We ran r2SCAN+rVV10 on orthorhombic LaGaO3 (Pnma) and found that its G is 89 GPa and its modulus of elasticity is 231 GPa. When HfRh₂ (Pnma) is calculated with DFT-r2SCAN, the G is 67 GPa and the modulus of elasticity is 182 GPa. We ran DFT-r2SCAN on ZrMoN₂ (P6₃/mmc) and found that its G is 181 GPa and its modulus of elasticity is 450 GPa. We ran r2SCAN+rVV10 on In₅As₃Se₃ (Pmm2) and found that its G is 17 GPa and its modulus of elasticity is 45 GPa.